{"formula": "Rb2AuCuTe2", "sg": "C2/m", "case": "(100) surface, 8.0 Å film", "xc": "LDA", "remark": "doubtful: it includes the strain energy of another functional's geometry", "surface energy γ [J/m2]": 0.10}
{"formula": "ordered In₀.₄Ga₀.₄Al₀.₂As(1 0 0) slab", "sg": "I4̄m2", "case": "d_slab = 8.2 Å", "xc": "r2SCAN+SOC", "remark": "doubtful: it includes the strain energy of another functional's geometry", "surface energy γ [J/m2]": 0.66}
{"formula": "GeS", "sg": "R3m", "case": "(11-20) surface, 11.3 Å film", "xc": "LDA", "remark": "doubtful: it includes the strain energy of another functional's geometry", "surface energy γ [J/m2]": 0.57}
{"formula": "Ti₅VGa₆(0 0 1) slab", "sg": "Immm", "case": "d_slab = 17.5 Å", "xc": "PBEsol", "surface energy γ [J/m2]": 1.58}
{"formula": "Pb₃SnSe₄(1 0 0) slab", "sg": "I4/mmm", "case": "d_slab = 6.1 Å", "xc": "LDA", "remark": "doubtful: it includes the strain energy of another functional's geometry", "surface energy γ [J/m2]": 0.22}
{"formula": "RuSn₄(0 1 0) slab", "sg": "Ccce", "case": "d_slab = 11.8 Å", "xc": "optB86b-vdW", "remark": "doubtful: it includes the strain energy of another functional's geometry", "surface energy γ [J/m2]": 0.69}
{"formula": "V₆Mo(112̄0) slab", "sg": "R3̄", "case": "d_slab = 16.7 Å", "xc": "r2SCAN", "surface energy γ [J/m2]": 3.08}
{"formula": "La₃GaO(1 1 0) slab", "sg": "C2/m", "case": "d_slab = 12.4 Å", "xc": "LDA", "remark": "doubtful: it includes the strain energy of another functional's geometry", "surface energy γ [J/m2]": 0.96}